r²SCAN+rVV10 predicts that the (110) surface of Li4Pt3Zn2 (Cccm) has a WF of 3.63 eV.